Calculations on BeAlH5 (space group P2_1) with r2SCAN (remark: the crystal is unstable) yield an energy to give off H2 of 0.12 eV per molecule.

Calculations on Sr2Mg3H10 (space group C2/m) with r2SCAN yield an energy to give off H2 of 0.78 eV per molecule and a mass that the first step gives off as H2 of 0.78 %.

Calculations on NaSrNiH6 (space group F-43m) with r2SCAN (remark: the crystal is unstable) yield an energy to give off H2 of -0.02 eV per molecule.

With r2SCAN, we obtain for Na2LiAlH6 (space group Fm-3m) an energy to give off H2 of 0.62 eV per molecule and a mass that the first step gives off as H2 of 3.52 %.

With r2SCAN, we obtain for SrAlH5 (space group Pbcm) (remark: the crystal is unstable) an energy to give off H2 of 0.38 eV per molecule.

Calculations on K3Mg2H7 (space group I4/mmm) with r2SCAN yield an energy to give off H2 of 1.14 eV per molecule and a mass that the first step gives off as H2 of 0.58 %.

Calculations on K2Mg3H8 (space group C2/m) with r2SCAN (remark: the crystal is unstable) yield an energy to give off H2 of 0.35 eV per molecule.

With r2SCAN, we obtain for Na2GaH5 (space group I4_1/amd) (remark: the crystal is unstable) an energy to give off H2 of -0.12 eV per molecule.

With r2SCAN, we obtain for Nb5H4 (space group I4/m) (remark: the crystal is unstable) an energy to give off H2 of -0.53 eV per molecule.

With r2SCAN, we obtain for LiCaH (space group P4/nmm) (remark: the crystal is unstable) an energy to give off H2 of 1.81 eV per molecule.

With r2SCAN, we obtain for Sr3Ni2H9 (space group I4/mmm) (remark: the crystal is unstable) an energy to give off H2 of -2.07 eV per molecule.

Calculations on LiYRuH6 (space group F-43m) with r2SCAN yield an energy to give off H2 of 1.48 eV per molecule and a mass that the first step gives off as H2 of 1.61 %.

With r2SCAN, we obtain for K2LiMnH6 (space group P-3m1) an energy to give off H2 of 0.54 eV per molecule and a mass that the first step gives off as H2 of 2.07 %.

With r2SCAN, we obtain for BaNiH3 (space group P6_3/mmc) (remark: the crystal is unstable) an energy to give off H2 of 0.34 eV per molecule.

With r2SCAN, we obtain for K2LiAlH6 (space group R-3m) an energy to give off H2 of 1.05 eV per molecule and a mass that the first step gives off as H2 of 3.13 %.

Calculations on Mg2CoH5 (space group P4/nmm) with r2SCAN yield an energy to give off H2 of 0.96 eV per molecule and a mass that the first step gives off as H2 of 4.48 %.

With r2SCAN, we obtain for cubic K2SiH6 an energy to give off H2 of 0.55 eV per molecule and a mass that the first step gives off as H2 of 3.59 %.